First-principles data

We ran r2SCAN on the (100) surface of EuGa4 [I4/mmm] (4.3 Å film) and found that its near-Fermi-level density of states (DOS, window half-width ≈ 0.2 eV) is 0.895 states/eV per atom, its spin polarisation near the Fermi level is 51.19 % and its max. atomic spin moment m$_{s}$ is 6.978 Bohr magnetons.
We ran LDA on Mg$_{5}$Y [P4/mmm, No. 123] (remark: doubtful) and found that its near-Fermi-level density of states (DOS, window half-width ≈ 0.2 eV) is 0.557 states/eV per atom.
We ran r2SCAN on the (100) surface of LaRu2Si2N [I4/mmm] (10.2 Å film) and found that its near-Fermi-level density of states (DOS, window half-width ≈ 0.2 eV) is 0.368 states/eV per atom.
When KRuO$_{3}$ [R$\bar{3}$m, No. 166] is calculated with mBEEF, the near-Fermi-level density of states (DOS, window half-width ≈ 0.2 eV) is 0.500 states/eV per atom.